Within MS0, ZrNbSn in #139 (+3% biaxial strain in the (110) plane) is found to have a density of states within about 0.2 eV of the Fermi level of 0.569 states/eV per atom, an energy relative to the unstrained cell of 34.49 meV/atom and a mean in-plane stress, positive in tension of 8.524 GPa.
Within DFT-r2SCAN, Fe2PdAl3 in #164 is found to have an energy of formation of -0.38 eV per atom.